Computed values

Crystal & Symmetry & System & Theory & Remark & Result \\
\hline
wurtzite AlN & P6$_3$mc, #186 & phosphorus on the nitrogen site (PN), charge 0, atom: N with 4 Al at 1.90 to 1.91 Å, 4.9 Å from the defect & r²SCAN & - & net Bader charge on N in the ground state -2.41 e; Bader charge difference Δq of N (defective minus pristine crystal) -0.01 e \\
Si$_3$Ge (space group P-4m2) in which As replaces 3.12% of the Ge atoms (3.8×10²⁰ cm⁻³) & - & ordered alloy supercell, periodic charge-neutral doping, pristine r2SCAN lattice constants, SOC not included & TASK on r2SCAN geometries & the same calculation in HSE06 missed its lab check & rigid-band optical mass m*$_{opt}$ along c of the undoped crystal at matched electron density 0.345 mₑ; free-carrier optical mass for light polarized perpendicular to c (rigid-band host, equal electron concentration) 0.496 mₑ \\
RhLuGe & Pnma, #62 & structure optimized with r2SCAN, axes chosen so that c > a > b & PBEsol + Boltzmann transport with a constant mean free path & not checked against measurements & [ρ(B) − ρ(0)]/ρ(0) (orbital, B ⊥ J, mean of three axes, Bλ = 100 T nm) 0.77 %; [ρ(B) − ρ(0)]/ρ(0) (orbital, B ⊥ J, mean of three axes, Bλ = 1000 T nm) 24 %; orbital LMR at B × MFP = 100 T nm (mean of three axes) 0.41 %; orbital LMR at B × MFP = 1000 T nm (mean of three axes) 12 % \\
Ru(0001) (clean surface) & - & reaction [C5H6O2]H* + Hf(NMe2)4 → [C5H6O2]Hf(NMe2)3* + HNMe2 (Hf(NMe2)4 = tetrakis(dimethylamido)hafnium) at a full inhibitor layer of acetylacetone (enol) (bound by Hacac → C5H7O2* + ½ H2; 2.5 per nm²), less one molecule per cell,, cell footprint 1.57 nm² & r2SCAN+rVV10 & not checked against measurements; the separated products may be too high & reaction energy to the fully separated products, referenced to the separated reactants -1.74 eV \\
single ruthenium adatom on the (100) surface of copper with quarter-monolayer iodine coverage & - & - & r2SCAN+rVV10 & the added element's arrangement is assumed & shortest distance to an Cu atom at the most stable adsorption site 2.51 angstrom; elevation above the unadsorbed surface's outermost atom at the energetically lowest site -0.35 angstrom; net atomic charge from Bader analysis at the most stable site 0.07 e; magnitude of the Hirshfeld atomic spin population N↑ − N↓ of the adatom at the minimum-energy site 1.82 Bohr magnetons \\
Al(CH$_3$CH(CH$_2$)CH$_3$)3Cl* + TaCl$_4$* → Al(CH$_3$CH(CH$_2$)CH$_3$)2Cl* + Ta(CH$_3$CH(CH$_2$)CH$_3$)Cl$_4$* on the Al-terminated Al$_3$Ta(110) surface & - & - & r2SCAN+rVV10//rev-vdW-DF2 & the same calculation in rev-vdW-DF2 missed its lab check; the program warned about an electronic state; the surface itself rearranges & reaction barrier referenced to the separately adsorbed reactants 2.24 eV \\
N on O's site in amorphous In-Ga-Zn oxide (In:Ga:Zn = 10:1:1) & - & mean over sites & HSE & a learned potential made the glass; not checked against measurements, and a related check on crystals missed; the RPA puts such levels lower in energy & (+1/-1) charge transition level below the CBM 0.40 eV \\
dipolar dissociation (DD) channel e⁻ + TeO$_2$Br → O⁻ + [TeOBr]⁺ + e⁻ (gas phase) & - & - & CCSD(T)//ωB97X-D3(BJ) & not checked against measurements & reaction threshold energy from thermochemistry at 0 K 9.94 eV \\
O vacancy holding one H in amorphous In-Ga oxide (In:Ga = 3:1) & - & Ga–H–In bridge in charge state -1, Ga–H 1.67 Å, H–In 1.97 Å, min. H···O separation 2.71 Å & r²SCAN & a learned potential made the glass; this method's wavenumbers just missed their lab check & highest harmonic wavenumber of H 1620 cm^-1; Bader charge of H -0.49 e \\
hexagonal La2O3 & P-3m1 & C on O's site, charge -1, spin 1/2, on the O site with 6 La at a mean 2.73 Å, about D3d symmetry, nucleus: O with 4 La at 2.35 to 2.48 Å, 4.6 Å from the atom with the most spin, mean of 6 alike & DD-PBE0 on HSE06 geometries & - & ¹⁷O Fermi contact term 0.36 MHz; A$_{dip}$(¹⁷O) (A∥ = A$_{iso}$ + 2A_dip) -0.14 MHz; ¹⁷O C$_Q$ -0.56 MHz; spin density integrated over the atom's Voronoi cell 0.000 electrons \\
amorphous InGaZnO_x (In/Ga/Zn molar ratio 2/2/1) & - & O atom (bonded to 1 In, 1 Ga and 2 Zn at 1.91 to 2.15 Å), sample 8, generated by quenching, no defect introduced & r²SCAN & such values missed their lab check; a learned potential made the glass & ¹⁷O QCC (C_Q) -3.49 MHz; asymmetry parameter of the nuclear quadrupole interaction 0.83 \\
gaseous [VCl4]2 & - & - & ωB97M(2)//PBE0-D3(BJ) & a ground state's spin is unsure & singlet–triplet gap, E(triplet) − E(singlet) 0.0 kJ mol⁻¹ \\
amorphous InGaZnO_x (In/Ga/Zn molar ratio 4/1/1) & - & In atom (bonded to 5 O at 2.00 to 2.51 Å), sample 3, generated by quenching, no defect introduced & LAK on r2SCAN geometries & such values missed their lab check, which had only other elements; a learned potential made the glass & C_Q(¹¹⁵In) -378 MHz \\
clean TiN(100) surface & - & reaction [C2H6N]* + Ru(dmbd)(CO)3 → [C2H6N]Ru(dmbd)(CO)2* + CO (Ru(dmbd)(CO)3 = tricarbonyl(2,3-dimethylbutadiene)ruthenium) at a full inhibitor layer of bis(dimethylamino)dimethylsilane (bound by SiMe2(NMe2)2 → SiC4H12N* + C2H6N*; 1.1 per nm²), less one molecule per cell,, 1.78 nm² surface unit cell, gas-phase pressure of 10 Pa & transition-state theory on r2SCAN+rVV10 & not checked against measurements; a lower path may exist; from a constrained structure, not a true saddle; with estimated vibrations & log10 of the net rate per site in s⁻¹ at 150 °C, ignoring competing reactions -24.5; log10 of the net rate per site in s⁻¹ at 250 °C, ignoring competing reactions -17.6; log10 of the net rate per site in s⁻¹ at 350 °C, ignoring competing reactions -15.0 \\
α-cristobalite SiO$_2$(101) with 4.9 Q³ silanols/nm² & - & F atom (bonded to Nb) of intact adsorbed NbF5, adsorbed at a surface density of 0.61 × 10¹⁴ per cm² & r2SCAN+rVV10 & - & F–Nb bond length 1.84 angstrom; height along the surface normal, measured from the adsorbate-free slab's topmost heavy atom 3.8 angstrom \\
gas-phase dissociative ionization e⁻ + ZnEt(OMe) → Zn(OMe)⁺ + C2H5 + 2 e⁻ & - & - & CCSD(T)//ωB97X-D3(BJ) & not checked against measurements & reaction threshold energy from thermochemistry at 0 K 11.42 eV \\
aqueous conversion of [Co(OH)2(H2O)4]⁺ (octahedral, singlet) to [Co(OH)2(H2O)4]⁺ (octahedral, quintet) & - & - & r2SCAN-D4/SMD//B3LYP-D4 with no outer waters & not checked against measurements & standard Gibbs free energy change at 25 °C -2.7 kJ mol⁻¹ \\
gas-phase DEA reaction e⁻ + Ge$_2$H$_6$ → GeH$_3$⁻ + GeH$_3$ & - & - & B2GP-PLYP-D3(BJ)//ωB97X-D3(BJ) & not checked against measurements & reaction threshold energy from thermochemistry at 0 K 1.49 eV \\
otherwise H-covered Si(110) & - & reaction SiH3* + H* → SiH2* + H2(g) (elimination from an adsorbed fragment; the group's H leaves with the other site's H) at two bonded surface atoms (Ge-SiH3 and Ge-H), 1.25 nm² cell & HSE06-D3(BJ)//r2SCAN+rVV10 & not checked against measurements; may be too high, as the path was followed without spin & activation energy 2.26 eV \\
H_i in an Pt(111)/a-HfO$_2$/Pt(111) stack & - & d = 1.9 Å from the electrode's outermost plane, interface 1, 9.9×10¹³ cm^-2 & r²SCAN & one site in one model; not checked against measurements & E$_{form}$ (E$_F$ = electrode Fermi level, μ referenced to molecular H$_2$) -0.86 eV \\
wurtzite GaN & P6$_3$mc, #186 & titanium in an interstitial position ($\mathrm{Ti_{i}}$), total magnetization (μB): 0 for q = +4, 1 for q = +3 & DD-r2SCAN & an unsure charge correction; such values missed their lab check & vertical transition energy for radiative electron capture, initial charge state +4 2.06 eV; Franck-Condon photoionization energy for electron release from charge +3 3.52 eV; photon energy of vertical emission on hole capture at charge +3, if radiative 0.17 eV; optical ionization energy (vertical) for hole detrapping from charge +4 1.63 eV \\
Si2N2O & Cmc21 & B on Si's site next to interstitial H, charge -1, spin 1/2, about C1 symmetry, nucleus: N with 3 Si at 1.72 Å, 2.63 Å from the atom with the most spin & HSE & this charge is never the stable one & smallest-magnitude principal value of the ¹⁴N hyperfine tensor 2.98 MHz; ¹⁴N HFC principal value A$_{ii}$ (second largest in magnitude) 3.00 MHz; largest-magnitude principal value of the ¹⁴N hyperfine tensor 7.71 MHz; core contribution to A$_{iso}$(¹⁴N) -1.31 MHz \\
Ta & Im$\bar{3}$m, #229 & freestanding 0.7 nm thick membrane with (110) surface orientation, made, 3 layers of atoms, upper face decorated with ordered nitrogen adatoms (6.5 nm⁻²), J ∥ [1$\bar{1}$$\bar{1}$], T = 300 K & PBEsol on rescaled r2SCAN geometries & not checked against measurements & width-normalised ballistic conductance for a chemical potential shift of -0.2 eV 8.70 G₀/nm; width-normalised ballistic conductance for a chemical potential shift of -0.1 eV 8.37 G₀/nm; width-normalised ballistic conductance for a chemical potential shift of +0.1 eV 7.66 G₀/nm; width-normalised ballistic conductance for a chemical potential shift of +0.2 eV 8.81 G₀/nm \\
SrTiO$_3$ perovskite with 2 Sc on Ti sites and 1 oxygen vacancy per 4 f.u. & - & most stable configuration found, fully relaxed cell, monoclinic Cm, pseudocubic a ≤ b ≤ c, monodomain, constant strain, T = 0 K & GGA-PBEsol & the same calculation in r2SCAN+rVV10 missed its lab check; omits the quantum motion that keeps real SrTiO3 non-polar & mean static dielectric constant ε$_0$ 29.8; a-axis static dielectric constant 31.9; ε$_b$(0) 24.6; static dielectric tensor component ε$_{cc}$ 33.0 \\
Ag_Mo in the first atomic plane of stepped Mo(321) & - & - & rev-vdW-DF2 & this method missed its lab check on pure metals & energy to replace one molybdenum atom with silver using the elemental solids as reservoirs -0.22 eV; energy change on moving the impurity to this site from an equivalent site 4.0 Å below the surface -2.04 eV \\
pair of neutral Tc and Lu atoms in vacuum & - & state: lowest found, energy reference: free atoms & scalar-relativistic CCSD(T) & not checked against measurements & interaction energy ΔE$_{int}$ at 1.5 Å 13.91 eV; interaction energy ΔE$_{int}$ at 1.6 Å 7.163 eV; interaction energy ΔE$_{int}$ at 2 Å -1.670 eV \\
the reaction AlCl3* → AlCl2* + Cl* on W(110) & - & - & rev-vdW-DF2 & this method missed its lab check; it probably has a faster way to split & E$_a$ from the adsorbed reactant 0.02 eV; TS energy vs. gas-phase reactant -2.43 eV \\
the gas-phase reaction GaEt3 + H2S → GaEt2(SH) + C2H6 & - & - & ωB97M(2)//PBE0-D3(BJ) & not checked against measurements; the barrier from the reactants' complex may be much higher & apparent enthalpy barrier of the single step at 298 K, relative to infinitely separated reactants 43.6 kJ mol⁻¹ \\
gas-phase dissociation Ti(CF3)(OMe)3⁻ → Ti(CF3)(OMe)2⁻ (rearranged) + OCH3 & - & - & ωB97M-V//ωB97X-D3(BJ) & not checked against measurements; spin-contaminated & dissociation energy at 0 K 2.74 eV \\
diamond cubic Si & - & gold-hydrogen pair ($\mathrm{Au_{Si}}$–$\mathrm{H_{i}}$), charge -1, spin 1/2, about C1 symmetry, nucleus: Si with 4 Si at 2.36 to 2.37 Å, 7.72 Å from the atom with the most spin & HSE & the isotropic part lacks core polarization & A$_{iso}$(²⁹Si) -25.4 MHz; anisotropic ²⁹Si hyperfine constant b (A∥ = a + 2b) -4.16 MHz \\
solid Cu(C5H2F7N2)2 (C5H2F7N2 has SMILES N=C(C(F)=C([NH-])C(F)(F)F)C(F)(F)F) & - & molecular crystal, space group P21/c, Z = 2 in the primitive cell & rev-vdW-DF2 & - & ρ$_{calc}$ 2.275 g/cm³; unique-axis length 9.703 angstrom; Γ-point frequency of the lowest optical branch 35 cm^-1 \\
amorphous Ga$_2$O$_3$ (a-Ga$_2$O$_3$) & - & Ga atom (bonded to 4 O at 1.82 to 1.87 Å) (the 3rd highest in coupling of 3 such), sample 2, generated by quenching, no defect introduced & r²SCAN & such values missed their lab check; a learned potential made the glass & gallium-71 quadrupolar coupling C_Q -16.1 MHz; asymmetry parameter of the nuclear quadrupole interaction 0.81 \\